Within harmonic transition-state theory on RPBE//rev-vdW-DF2, the reaction Ir(C2H4)2(acac)* → Ir(C2H4)(acac)* + C2H4* on Ir(111) precovered with 7.4 O per nm² (1.61 nm² cell, acac: acetylacetonate) (remark: any barrier to entering the layer is left out; may be too fast, as any rise to the separated fragments isn't counted) is found to have a log10 of the reactive sticking probability at 300 °C, assuming no blocking by the layer of -27.4. Within harmonic transition-state theory on rev-vdW-DF2, Rh(acac)(CO)2* → Rh(CH3C(O)CHC(CH2)O)(CO)2* + H* on Rh(111) with 11.4 preadsorbed Al atoms per nm² (1.57 nm² cell, acac: acetylacetonate) (remark: this method missed its lab check on clean surfaces' barriers; the layer has a lower arrangement that the search missed; the surface itself rearranges; the search may have missed a lower arrangement of the layer; may be too fast, as any rise to the separated fragments isn't counted; further bonds break past the saddle) is found to have a log10 of the probability of reaction per surface impingement from the gas at 300 °C of 0.0. Within harmonic transition-state theory on r2SCAN+rVV10//rev-vdW-DF2, BH3* dissociation into BH2* + H* on the Ru(10-15) surface at an acac coverage of 1.8 nm⁻² (1.69 nm² cell, acac: acetylacetonate) (remark: the same calculation in rev-vdW-DF2 missed its lab check on clean surfaces' barriers; the barrier may be too high, as the path starts above the reactants' lowest state; any barrier to entering the layer is left out) is found to have a log10 of the reactive sticking probability at 300 °C, assuming no blocking by the layer of 0.0. Within harmonic transition-state theory on RPBE//rev-vdW-DF2, MoO2I2* dissociation to MoO2I* + I* on Zn/Mo(110) with 14.3 Zn atoms/nm² (supercell area of 1.12 nm²) (remark: may be too fast, as any rise to the separated fragments isn't counted) is found to have a log10 of the probability of reaction per surface impingement from the gas at 300 °C of -6.1.